{"formula": "Li2In2SiS6", "sg": "Cc", "xc": "DD-r2SCANH with spin-orbit coupling", "excess of the least direct gap over the band gap by DD-r2SCANH [eV]": 0.00}
{"formula": "CsPaO3", "sg": "Pm-3m", "xc": "DD-r2SCANH with spin-orbit coupling", "excess of the least direct gap over the band gap by DD-r2SCANH [eV]": 0.40}
{"formula": "cristobalite-like BPO4", "xc": "DD-r2SCANH", "excess of the least direct gap over the band gap by DD-r2SCANH [eV]": 0.25}
{"formula": "scheelite-type NaTcO4", "xc": "DD-r2SCANH with spin-orbit coupling", "excess of the least direct gap over the band gap by DD-r2SCANH [eV]": 0.00}
{"formula": "BaGe2O5", "sg": "Cmce", "xc": "DD-r2SCANH with spin-orbit coupling", "excess of the least direct gap over the band gap by DD-r2SCANH [eV]": 0.00}
{"formula": "ordered Mg0.5Hg0.5Te", "sg": "R3m", "xc": "DD-r2SCANH with spin-orbit coupling", "excess of the least direct gap over the band gap by DD-r2SCANH [eV]": 0.00}
{"formula": "Sr3TeO6", "sg": "P21/c", "xc": "DD-r2SCANH with spin-orbit coupling", "excess of the least direct gap over the band gap by DD-r2SCANH [eV]": 0.19}
{"formula": "CaSc2O4", "sg": "Pnma", "xc": "DD-r2SCANH", "excess of the least direct gap over the band gap by DD-r2SCANH [eV]": 0.00}
{"formula": "Hg5O4Cl2", "sg": "Ibam", "xc": "DD-r2SCANH with spin-orbit coupling", "excess of the least direct gap over the band gap by DD-r2SCANH [eV]": 0.12}
{"formula": "GePN3", "sg": "P21", "xc": "DD-r2SCANH with spin-orbit coupling", "excess of the least direct gap over the band gap by DD-r2SCANH [eV]": 0.08}
{"formula": "ZrRhAs", "sg": "F-43m", "xc": "DD-r2SCANH with spin-orbit coupling", "excess of the least direct gap over the band gap by DD-r2SCANH [eV]": 0.26}
{"formula": "tetragonal PbTiO3", "sg": "P4mm", "xc": "DD-r2SCANH with spin-orbit coupling", "excess of the least direct gap over the band gap by DD-r2SCANH [eV]": 0.80}
{"formula": "pyrochlore Er2Ti2O7", "xc": "DD-r2SCANH", "remark": "4f levels left out", "excess of the least direct gap over the band gap by DD-r2SCANH [eV]": 0.00}
{"formula": "Zn2GeSiN4", "sg": "P21", "xc": "DD-r2SCANH with spin-orbit coupling", "excess of the least direct gap over the band gap by DD-r2SCANH [eV]": 0.00}
{"formula": "Ag2CdSnSeS3", "sg": "Cm", "xc": "DD-r2SCANH with spin-orbit coupling", "excess of the least direct gap over the band gap by DD-r2SCANH [eV]": 0.00}
{"formula": "BaBi2O4", "sg": "C2/m", "xc": "DD-r2SCANH with spin-orbit coupling", "excess of the least direct gap over the band gap by DD-r2SCANH [eV]": 0.11}
{"formula": "pyrochlore Bi2Sn2O7", "sg": "Fd-3m", "xc": "DD-r2SCANH with spin-orbit coupling", "excess of the least direct gap over the band gap by DD-r2SCANH [eV]": 0.31}
{"formula": "MgB7", "sg": "Imma", "xc": "DD-r2SCANH", "excess of the least direct gap over the band gap by DD-r2SCANH [eV]": 0.32}
{"formula": "Sr3W2O9", "sg": "C2/c", "xc": "DD-r2SCANH with spin-orbit coupling", "excess of the least direct gap over the band gap by DD-r2SCANH [eV]": 0.00}
{"formula": "rhombohedral C60 polymer (C)", "sg": "R-3m", "xc": "DD-r2SCANH", "excess of the least direct gap over the band gap by DD-r2SCANH [eV]": 0.13}
{"formula": "AgHgS", "sg": "C2/m", "xc": "DD-r2SCANH with spin-orbit coupling", "excess of the least direct gap over the band gap by DD-r2SCANH [eV]": 0.17}
{"formula": "Sr4Bi6O19", "sg": "I23", "xc": "DD-r2SCANH with spin-orbit coupling", "excess of the least direct gap over the band gap by DD-r2SCANH [eV]": 0.00}
{"formula": "Zn3WN4", "sg": "Pmn21", "xc": "DD-r2SCANH with spin-orbit coupling", "excess of the least direct gap over the band gap by DD-r2SCANH [eV]": 0.18}
{"formula": "Ba3AlAs3", "sg": "Cmce", "xc": "DD-r2SCANH with spin-orbit coupling", "excess of the least direct gap over the band gap by DD-r2SCANH [eV]": 0.02}